Simulation summary

compound & space group & case & method & result \\
\hline
TiW & No. 65 & biaxially strained by +1% in the (001) plane & PET-OMat-S (machine-learned potential) & energy relative to the unstrained cell 2.103 meV/atom; mean in-plane stress, positive in tension 2.077 GPa \\
NbP (niobium phosphide) & No. 109 & +1.6% axial strain along [110] at fixed cross-section & PBEsol & energy relative to the unstrained cell 5.189 meV/atom; uniaxial stress, positive in tension 6.925 GPa \\